Simulation summary

Task: estimate the AM05 result for the (1 1 0) face of intermetallic CoPt2Pd2 (I4/mmm, tetragonal) (3.8 Å thick film).
Answer: density of states within about 0.2 eV of the Fermi level 1.612 states/eV per atom, spin polarisation near the Fermi level -35.54 % and largest spin moment on one atom 2.128 μB